DFT results

DFT-r2SCAN gives monoclinic ordered Ta₂.₅Nb₀.₅CN₂ [Cm, #8] (uniaxial strain ε = -1.5% along [001]) a density of states N(E) averaged over approximately EF ± 0.4 eV of 0.211 states/eV per atom, a strain energy Es of 3.657 meV/atom and a longitudinal stress in uniaxial tension (+) or compression (−) of -6.440 GPa.